Computed values

r²SCAN run on TiPtGa(0001) (P6_3/mmc), top layer PtGa, then Ti and, on the other side, top layer Ti, then PtGa finished: γ_avg = 1.47 J m-2, isotropic part of the mean tensile surface stress = 1.6 N/m
r²SCAN run on UNi4Sn(110) (F-43m), top layer 2 Ni, then UNi2Sn and, on the other side, top layer UNi2Sn, then 2 Ni finished: γ_avg = 1.49 J m-2, isotropic part of the mean tensile surface stress = 2.9 N/m
r²SCAN run on YCu2O4(111) (C2/c), top layer Cu, then O and, on the other side, top layer O, then O and YO finished: γ_avg = 1.32 J m-2, height of occupied surface states above the valence-band maximum (VBM) = 0.25 eV, isotropic part of the mean tensile surface stress = 1.6 N/m
r²SCAN run on Sc4AgGaAl2(10-11) (R-3m), top layer half a layer of Al, then Sc and Ga and, on the other side, top layer half a layer of Al, then Sc and Ag finished: γ_avg = 1.50 J m-2, isotropic part of the mean tensile surface stress = 1.1 N/m
r²SCAN run on Nb5B6(001) (Cmmm), top layer Nb2B4, then Nb3B2 and, on the other side, top layer Nb3B2, then Nb2B4 finished: γ_avg = 3.90 J m-2, isotropic part of the mean tensile surface stress = 2.0 N/m
r²SCAN run on C15 SrAl2(110), top layer Al, then SrAl and, on the other side, top layer SrAl, then Al finished: γ_avg = 0.96 J m-2, isotropic part of the mean tensile surface stress = 0.2 N/m
r²SCAN+rVV10 run on CdSnAsP (R3m), (10-11) surface, ending in half a plane of Cd over As and, on the other side, ending in half a plane of Cd over P finished: γ_avg = 0.85 J m-2, isotropic part of the mean tensile surface stress = 0.9 N/m
r²SCAN run on ThRhSi3(001) (I4mm), top layer Th, then Si and, on the other side, top layer Rh, then 2 Si finished: γ_avg = 1.84 J m-2, isotropic part of the mean tensile surface stress = 1.4 N/m
r²SCAN run on Ga2VO4(101) (Imma), top layer V, then Ga and, on the other side, top layer Ga, then 4 O finished: γ_avg = 1.20 J m-2, isotropic part of the mean tensile surface stress = 1.2 N/m
r²SCAN run on ordered In0.25Ga0.75N(001) (Cm), top layer Ga, then N and N and, on the other side, top layer In, then N finished: γ_avg = 2.28 J m-2, isotropic part of the mean tensile surface stress = 1.1 N/m
r²SCAN run on Rb2Mo3O9(SeO3) (P6_3), (0001) slab, top layer Se, then RbO3 and, on the other side, top layer Rb, then 3 O finished: γ_avg = 0.26 J m-2, height of occupied surface states above the valence-band maximum (VBM) = 0.19 eV, isotropic part of the mean tensile surface stress = 0.1 N/m
r²SCAN run on CuPt-type In0.5Ga0.5P(10-11), top layer P, then In and, on the other side, top layer Ga, then P finished: γ_avg = 0.93 J m-2, isotropic part of the mean tensile surface stress = 0.5 N/m
r²SCAN run on Li2In (Cmcm), (010) surface, ending in half a plane of Li over Li and, on the other side, ending in half a plane of Li over LiIn finished: γ_avg = 0.79 J m-2, isotropic part of the mean tensile surface stress = 0.5 N/m
r²SCAN run on Y3Pd3InAl2(011) (Amm2), top layer half a layer of In, then YAl and, on the other side, top layer half a layer of In, then Pd finished: γ_avg = 1.33 J m-2, isotropic part of the mean tensile surface stress = 0.9 N/m
r²SCAN run on Sr3CrTi2O9(0001) (P-3m1), top layer O (out of SrO3), then Ti, SrO3 and Ti and, on the other side, top layer SrO2 (out of SrO3), then Cr finished: γ_avg = 1.51 J m-2, isotropic part of the mean tensile surface stress = -1.8 N/m
r²SCAN run on ZrRhSn (P-62m), (11-21) surface, ending in half a plane of Rh over 2 Rh and, on the other side, ending in half a plane of Rh over Sn finished: γ_avg = 1.44 J m-2, isotropic part of the mean tensile surface stress = 1.8 N/m
r²SCAN run on ScFe2(111) (Fd-3m), top layer Fe, then Sc and, on the other side, top layer Sc, then 3 Fe finished: γ_avg = 2.14 J m-2, isotropic part of the mean tensile surface stress = 1.8 N/m
r²SCAN run on CaAuSi(101) (Imm2), top layer half a layer of Ca, then Ca and 2 Si and, on the other side, top layer half a layer of Ca, then 2 Au finished: γ_avg = 1.19 J m-2, isotropic part of the mean tensile surface stress = 0.1 N/m
r²SCAN run on Fe2NiSi(111) (F-43m), top layer Fe, then Si and, on the other side, top layer Fe, then Ni finished: γ_avg = 2.37 J m-2, isotropic part of the mean tensile surface stress = 2.7 N/m
r²SCAN run on Ba6PdAg(0001) (P-31c), top layer Ag, then 3 Ba and, on the other side, top layer 3 Ba, then Pd finished: γ_avg = 0.36 J m-2, isotropic part of the mean tensile surface stress = -0.1 N/m
r²SCAN run on Zr8N7(100) (C2/m), top layer 3 N, then 4 Zr and, on the other side, top layer 4 Zr, then 4 N finished: γ_avg = 2.67 J m-2, isotropic part of the mean tensile surface stress = -0.6 N/m
r²SCAN run on La3Mg2Au3Sn (Amm2), (001) surface, ending in Sn over 2 La and, on the other side, ending in 2 Mg over Au finished: γ_avg = 0.87 J m-2, isotropic part of the mean tensile surface stress = 0.9 N/m
r²SCAN run on LaRh2Sn4(100) (Pnma), top layer half a layer of La, then Sn finished: γ_avg = 0.98 J m-2, isotropic part of the mean tensile surface stress = 1.1 N/m
r²SCAN+rVV10 run on AgCu3In4Te8(102) (P1), top layer Te, then Cu2In2Te2 and, on the other side, top layer 2 Te, then AgCuIn2 finished: γ_avg = 0.45 J m-2, isotropic part of the mean tensile surface stress = 0.3 N/m
r²SCAN run on ψ-Au3In2(10-10), top layer half a layer of AuIn, then Au and, on the other side, top layer half a layer of AuIn, then AuIn finished: γ_avg = 0.82 J m-2, isotropic part of the mean tensile surface stress = 1.4 N/m
r²SCAN run on YMn7O12(100) (Im-3), top layer 2 O, then 2 O and 4 Mn and, on the other side, top layer YMn3O4, then 2 O finished: γ_avg = 1.42 J m-2, isotropic part of the mean tensile surface stress = 2.6 N/m
r²SCAN run on LaRh3Si2(11-21) (P6/mmm), top layer Rh, then LaRh2Si2 and, on the other side, top layer LaRh2Si2, then Rh finished: γ_avg = 1.61 J m-2, isotropic part of the mean tensile surface stress = 2.1 N/m
r²SCAN run on Hf2MnZn(001) (P4/mmm), top layer Hf, then Mn and, on the other side, top layer Zn, then Hf finished: γ_avg = 1.79 J m-2, isotropic part of the mean tensile surface stress = 3.6 N/m
r²SCAN run on Mn3Co4Si(101) (I4/mmm), top layer Co, then Si and, on the other side, top layer Mn, then Co, Mn, Co and Mn finished: γ_avg = 2.68 J m-2, isotropic part of the mean tensile surface stress = 0.1 N/m
r²SCAN run on lacunar spinel AlMo4S8(311) (F-43m), top layer Mo (out of AlMo), then 2 S and Mo and, on the other side, top layer S, then S, Al (out of AlMo) and 2 Mo finished: γ_avg = 0.75 J m-2, isotropic part of the mean tensile surface stress = 0.4 N/m
r²SCAN run on BaPuO3(010) (Pnma), top layer O, then Pu and, on the other side, top layer BaO, then O finished: γ_avg = 0.86 J m-2, isotropic part of the mean tensile surface stress = 1.1 N/m
r²SCAN run on ordered W0.25Mo0.75(111) (Fm-3m), top layer Mo, then Mo and W and, on the other side, top layer Mo, then W finished: γ_avg = 3.33 J m-2, isotropic part of the mean tensile surface stress = 2.2 N/m